Calculated properties

Al(CH3)2F* dissociation to Al(CH3)2* + F* on the (110) face of Al-terminated D0₂₃ (ZrAl3-type) ZrAl3 by harmonic transition-state theory on rev-vdW-DF2 (remark: this method missed its lab check on barriers) -> log10 of the forward rate constant in s⁻¹ at 200 °C 8.5, log10 of the forward rate constant in s⁻¹ at 300 °C 9.3, log10 of the forward rate constant in s⁻¹ at 400 °C 9.9, lg(k_rev/s⁻¹) at 300 °C, site-normalised, unit coverages 10.9, log10 γ at 300 °C, γ = reaction probability per gas-surface collision 0.0
monoclinic hafnium oxide (space group P21/c), defect pair of a scandium substitutional on hafnium and a silicon substitutional on hafnium (Sc(Hf)–Si(Hf)), in its lowest form at each charge by HSE06 (remark: not checked against measurements) -> V_rel (q = -2, EF = VBM) 4.7 Å³, Ω_rel for q = -2 with EF at the conduction-band minimum 4.6 Å³
O-vacancy defect near the interface of an amorphous HfO2 film on amorphous SiO2 (model #2), 0.6 Å into the amorphous SiO2 from interface 1, total charge 0, reaction: the O vacancy + H2 → 2 H on its cations by r2SCAN (remark: one path at one site in one model; the bonds that change differ from those named; not checked against measurements) -> forward activation energy 2.21 eV, Ea,rev 2.60 eV, reaction energy (negative = exothermic) -0.39 eV
zinc-blende AlAs (space group F-43m), Be on Al's site, charge -1, atom: Al with 4 As at 2.45 to 2.48 Å, 4.0 Å from the defect by PBEsol ΔSCF on r2SCAN geometries (remark: such values missed their lab check, which had only other elements; one k-point can split like atoms by about 0.3 eV) -> ΔBE(Al 2p) vs. defect-free bulk -0.33 eV
bare Ru(0001), band of the in-plane vibration of H bonded to three Ru (the lower in wavenumber of 2 such; one mode per cell) at the reacting site after the step SiHMe3 → SiMe3* + H*, 1.0 nm² cell by rev-vdW-DF2 (remark: such values missed their lab check in r2SCAN+rVV10; the product may have lower forms) -> wave number (harmonic) 781 cm⁻¹
amorphous Ga-Zn-O with Ga:Zn = 1:1, O atom (bonded to 3 Ga; 3.57 Å from the defect) at interstitial H (charge -1; as a hydroxyl; nearest metals Zn at 2.4 Å, Zn at 2.5 Å, Ga at 2.6 Å, Zn at 2.7 Å and Ga at 2.9 Å) by r2SCAN (remark: such values missed their lab check; a learned potential made the glass; metals trap two of the electrons) -> ¹⁷O NMR quadrupolar coupling parameter C_Q 5.61 MHz, asymmetry parameter η of the electric field gradient tensor 0.53
amorphous 1:1:2 indium-gallium-zinc oxide, O atom (bonded to 1 In and 3 Zn; 3.32 Å from the defect) at an O vacancy (charge +2; the missing O was bonded to 2 In and 2 Zn; nearest metals Zn at 1.8 Å, In at 2.3 Å, In at 2.3 Å, Zn at 2.8 Å and Ga at 3.3 Å) by HSE06 on r2SCAN geometries (remark: such values missed their lab check; a learned potential made the glass) -> ¹⁷O NMR quadrupolar coupling parameter C_Q 1.35 MHz
platinum thermal ALD on the Pt(111) surface by alternating PtF6 and CH3CH(CH3)OH pulses, doses: 10 Pa for 2 s then 100 Pa for 10 s, with 5 s purges by a mean-field microkinetic model on rev-vdW-DF2 (worse than guessing on published processes) (remark: this model missed its lab check; no growth of Pt, with solid C favoured; that may be false, as this functional puts deposition too far uphill) -> net Pt GPC at 300 °C 0.00 atoms/nm²
alpha-Al2O3 (space group R-3c), W on Al's site, net spin 0 μB at charge -3 and 1 μB at charge -4 by r2SCAN (remark: one charge is never the lowest (negative U); a lower electronic state was found; an unsure charge correction; one vibration describes it poorly; a lower state was found; such barriers missed their lab check, and real ones can be far lower) -> ΔEb for electron capture, q = -3 (classical, from potential energy curves along the configuration coordinate) 1.50 eV
α-cristobalite SiO2(101) with a single-silanol density of 4.9 nm⁻², band of the rock of CH3 bonded to N (the 3rd highest in wavenumber of 4 such; 5 modes per cell) at the reacting site after the step O-SiMe3* + SiH(NMe2)3 → O-SiH(NMe2)2* + SiMe3(NMe2) (earlier: SiMe3(NMe2) binds at O-H and loses NMe2 as HNMe2), 1.6 nm² cell by PBEsol (remark: not checked against measurements; the product may have lower forms) -> surface-normal component of the infrared intensity per cell 79 km/mol
TS for the homogeneous vapor-phase exchange of ligands that converts WHF5 and BH3 into WH2F4 and BH2F, singlet path, step 2 of 2 by ωB97X-V -> B-F bond distance (bond that forms during the reaction) 1.37 Å, Mayer bond order of the B–F bond formed in the reaction 0.98
4H-SiC (space group P63mc), Cl on C's site next to Ga on Si's site, 4H polytype, charge +1, spin 1/2, on the hexagonal site of C and the hexagonal site of Si, about Cs symmetry, nucleus: Si with 4 C at 1.89 to 1.91 Å and 1 Si at 2.63 Å, 2.63 Å from the atom with the most spin by PBEsol on HSE06 geometries (remark: the isotropic part lacks core polarization) -> ²⁹Si a_iso 2.80 MHz, anisotropic ²⁹Si hyperfine constant b (A∥ = a + 2b) -1.34 MHz
amorphous Ga-Zn-O with Ga:Zn = 2:1, Zn atom (bonded to 3 O; to 4 O without the defect; 2.69 Å from the defect) at an O vacancy (charge 0; the missing O was bonded to 2 Ga and 1 Zn; nearest metals Ga at 1.2 Å, Ga at 1.5 Å, Zn at 2.7 Å, Ga at 3.5 Å and Zn at 3.6 Å) by r2SCAN (remark: not checked against measurements; a learned potential made the glass; includes a lasting rearrangement of the glass; with the core hole its sign may differ) -> initial-state Zn 1s binding energy relative to the average for zinc in the defect-free film 0.33 eV, initial-state Zn 1s core-level binding energy shift relative to the same atom in the defect-free structure 0.95 eV
cubic Sc2O3 (space group Ia-3), F on O's site, net spin 1 μB at charge 0 and 0 μB at charge -1 by HISS (remark: such barriers missed their lab check, and real ones can be far lower) -> ΔEb for electron capture, q = 0 (classical, from potential energy curves along the configuration coordinate) 0.07 eV, Marcus barrier for electron capture in charge state 0 0.07 eV
amorphous In-Zn-O with In:Zn = 1:5, O atom (bonded to 2 In and 2 Zn; 2.95 Å from the defect) at interstitial H (charge -1; as a hydroxyl; nearest metals Zn at 2.5 Å, Zn at 2.5 Å, Zn at 2.6 Å, Zn at 2.7 Å and In at 2.9 Å) by HSE06 on r2SCAN geometries (remark: such values missed their lab check; a learned potential made the glass; it may ionize in a larger cell; metals trap two of the electrons, and in HSE06 such forms are almost never as stable as charge +1; includes a lasting rearrangement of the glass) -> ¹⁷O NMR quadrupolar coupling parameter C_Q -2.92 MHz
diamond cubic Si (space group Fd-3m), Ge on Si's site next to interstitial N, net spin 1 μB at charge 0 and 0 μB at charge -1, in a metastable form at charge -1 by r2SCAN (remark: one charge would lose its carrier to a band) -> total mass-weighted distortion ΔQ (0/-1) 2.10 amu^½ Å, largest shift in atomic position between the relaxed 0 and -1 charge states 0.27 Å